Calculated properties

Crystal; Symmetry; System; Functional; Remark; Result
HgZnSSe; P3m1; under biaxial strain of -0.5% in the (11-20) plane; vdW-DF-C09; -; "strain energy 0.295 meV per atom; average in-plane normal stress (+ tensile, − compressive) -0.379 GPa"
BiSbSTe2; Pm; under biaxial strain of +2.25% in the (001) plane; CHGNet 0.3.0 (machine-learned potential); doubtful: it relaxed to a cell whose proportions differ from the given one's by over 8%; "strain energy 1.892 meV per atom; average in-plane normal stress (+ tensile, − compressive) 0.350 GPa"
ZrSi3O8; Fmm2; +3% biaxial strain in the (100) plane, other dimensions held; rigid-ion Morse (force field); -; "strain energy 24.88 meV per atom; average in-plane normal stress (+ tensile, − compressive) 5.976 GPa"
Fe2STe; -; sheet, +4.8% uniaxial strain in its plane, at right angles to a shortest lattice vector; DFT (PBEsol); doubtful; "strain energy 5.600 meV per atom; σ2D (uniaxial, tensile positive) 1.508 N/m"
ZnCd2Hg3S3Te3; Cm; (001) biaxial strain, ε∥ = +1%, ε⊥ = 0; DFT (PBEsol); -; "strain energy 2.030 meV per atom; average in-plane normal stress (+ tensile, − compressive) 1.102 GPa"
monoclinic sodium hydroxide; P21/m; under biaxial strain of +2% in the (001) plane; r2SCAN meta-GGA; -; "strain energy 2.712 meV per atom; average in-plane normal stress (+ tensile, − compressive) 1.993 GPa"
aluminum antimonide; -; -2.4% strain along [110], no Poisson relaxation; r2SCAN meta-GGA; -; "strain energy 5.753 meV per atom; σ_uniaxial (tensile > 0) -2.656 GPa"
Y2ScNbO7; Cm; under biaxial strain of +1.2% in the (010) plane; PET-OMAD-S (machine-learned potential); -; "strain energy 2.286 meV per atom; average in-plane normal stress (+ tensile, − compressive) 1.953 GPa"
ordered Si0.5Ge0.5; Pm; -1% [001] uniaxial strain; MACE-MPA-0 (machine-learned potential); -; "strain energy 0.806 meV per atom; σ_uniaxial (tensile > 0) -1.186 GPa"
Ba2TiSnO6; Amm2; +2.4% uniaxial strain along [100]; PET-OMat-S (machine-learned potential); -; "strain energy 4.575 meV per atom; σ_uniaxial (tensile > 0) 4.216 GPa"
titanium nitride; -; +1.6% strain along [111], no Poisson relaxation; GFN1-xTB (tight binding); -; "strain energy 2.967 meV per atom; σ_uniaxial (tensile > 0) 5.757 GPa"
Ag3Cu3Sn2; Pm; (001) biaxial strain, ε∥ = +3%, ε⊥ = 0; DFT (PBEsol); doubtful; strain energy 19.00 meV per atom
ordered InP0.6As0.4; I-4m2; -0.5% [100] uniaxial strain; DFT (PBE); -; "strain energy 0.166 meV per atom; σ_uniaxial (tensile > 0) -0.380 GPa"
NiAg3In8; C2; +1% [001] uniaxial strain; DFT (PBEsol); -; "strain energy 0.277 meV per atom; σ_uniaxial (tensile > 0) 0.595 GPa"
BiSbTe3; R3m; strained +4.5% in shear between [11-20] and [1-100]; PBE+D3(BJ); -; "strain energy 5.987 meV per atom; shearing stress 1.281 GPa"
α-silicon nitride; -; under biaxial strain of -2.25% in the (0001) plane; SevenNet-0 (machine-learned potential); -; "strain energy 15.21 meV per atom; average in-plane normal stress (+ tensile, − compressive) -10.37 GPa"